According to r²SCAN+rVV10, tetragonal (P42/nmc) HfO2 with Cr on 12.5% of the cation sites and compensating vacancies on 3.12% of the O sites (stress-free, one quasi-random Hf28Cr4O62 cell) (remark: this method missed its lab check; the tetragonal cell is distorted, and is tetragonal only on average) has a ⟨ε^S⟩, static relative permittivity of 24.3, a smallest principal static relative permittivity, strain-clamped of 20.3, an intermediate principal static κ at fixed strain of 25.8 and a highest principal component of the static clamped-strain permittivity of 26.7.